Al(CH3)I2_ads on molybdenum (111) by optB88-vdW//rev-vdW-DF2 (remark: the same calculation in rev-vdW-DF2 missed its lab check on binding energies) → Gibbs adsorption energy within the harmonic approximation at 200 °C and 10 Pa -2.50 eV, Gibbs adsorption energy within the harmonic approximation at 300 °C and 10 Pa -2.21 eV, Gibbs adsorption energy within the harmonic approximation at 400 °C and 10 Pa -1.93 eV
the reaction cyclo[C(CH2CH2)CH(O)CHCHCHCH]* + O* → cyclo[C(CH2CH)CH(O)CHCHCHCH]* + OH* on Ru(10-11) by rev-vdW-DF2 → d(C–H) at the transition state for the bond being cleaved 1.58 Å, H-O bond length in the transition state (forming bond) 1.31 Å, ν_imag of the transition state (magnitude, slab frozen) 1561 1/cm, q_ads(TS), net Bader charge -1.79 e, ZPE correction to the forward barrier -0.12 eV
an extra Ge atom in hydrogenated amorphous silicon nitride (SiN:H) with 20% H, mean over cells' lowest sites by DD-PBE0 on r²SCAN geometries (remark: not checked against measurements; the glass is a bond-switching model; the guest binds to a flaw of the glass in some cells) → (+2/0) defect level above the top of the valence band 2.46 eV
hydroxylated α-cristobalite SiO2(101) with 4.9 single silanols per nm², reaction O-SiMe3* + SiH2Cl2 → O-SiH2Cl* + SiMe3Cl (inhibitor's displacement; following O-H* + SiMe3(NMe2) → O-SiMe3* + HNMe2; the grafted Si is bonded to one O of the surface), A = 1.63 nm² per surface cell by HSE06-D3(BJ)//r²SCAN+rVV10 (remark: not checked against measurements) → energy barrier measured from the adsorbed state 2.27 eV, TS energy vs. separated reactants 1.75 eV, ΔE‡_overall, largest rise from any state to a subsequent one, desorption step included 2.27 eV